Formula; System; Functional; Remark; Result
silicon (100)-(2×1) with a single hydrogen on each dimer atom; etch step (*Si)2(*SiH)SiH + HBr(g) → (*Si)2SiHBr + *SiH2 (HBr breaking the Si-Si dimer bond), surface unit cell of 1.18 nm²; transition-state theory on ωB97M-V//r2SCAN+rVV10; r2SCAN+rVV10 missed its lab check on barriers; "log10 of the pseudo-first-order rate constant in s⁻¹ per free site, from the gas at 1 Torr and 25 °C -17.1; log10 of the pseudo-first-order rate constant in s⁻¹ per free site, from the gas at 1 Torr and 250 °C -8.5; log10 of the pseudo-first-order rate constant in s⁻¹ per free site, from the gas at 1 Torr and 600 °C -3.7; log10 k (k in s⁻¹) at 25 °C, starting from the adsorbed state -10.8; log10 k (k in s⁻¹) at 250 °C, starting from the adsorbed state -1.3"
OH-terminated a-SiO2, 4.1 OH/nm²; etch step (*O)3Si(OH) + HCl(g) → (*O)2SiCl(OH) + *OH (HCl breaking the Si-O back bond), Si site with initial Si–O bond lengths of 1.60, 1.63, 1.64 and 1.64 Å, cell area 1.45 nm²; transition-state theory on ωB97M-V//r2SCAN+rVV10 with a CCSD(T) cluster correction; "r2SCAN+rVV10 missed its lab check on barriers; one patch of a glass that a learned potential made; one site of one small amorphous model; the surface is metastable, as it has a lower form"; "log10 of the pseudo-first-order rate constant in s⁻¹ per free site, from the gas at 1 Torr and 25 °C -19.5; log10 of the pseudo-first-order rate constant in s⁻¹ per free site, from the gas at 1 Torr and 250 °C -10.1; log10 of the pseudo-first-order rate constant in s⁻¹ per free site, from the gas at 1 Torr and 600 °C -5.1; log10 k (k in s⁻¹) at 25 °C, starting from the adsorbed state -14.9; log10 k (k in s⁻¹) at 250 °C, starting from the adsorbed state -3.5; log10 k (k in s⁻¹) at 600 °C, starting from the adsorbed state 2.5"
otherwise H-covered Si(110); "reaction Si2H6(g) → SiH3* + SiH3* (dissociative adsorption; SiH3 goes to the Ge atom and SiH3 to the Si atom) at two bonded surface atoms (bare Si and bare Ge), 1.25 nm² cell"; transition-state theory on HSE06-D3(BJ)//r2SCAN+rVV10; r2SCAN+rVV10 missed its lab check on barriers; "lg(r/s⁻¹) per free surface site, gas → TS, 1 Torr, 400 °C 1.7; lg(r/s⁻¹) per free surface site, gas → TS, 1 Torr, 600 °C 1.6; lg(r/s⁻¹) per free surface site, gas → TS, 1 Torr, 800 °C 1.7; lg(r/s⁻¹) per free surface site, gas → TS, 1 Torr, 1000 °C 1.7; log10 k (s⁻¹) for barrier crossing from the adsorbed state, 400 °C 8.3; log10 k (s⁻¹) for barrier crossing from the adsorbed state, 600 °C 9.1"